First-principles data

CaGeHLiO4 (P2_1) was studied in GGA-PBEsol, where its electron band mass equals 0.46 m₀.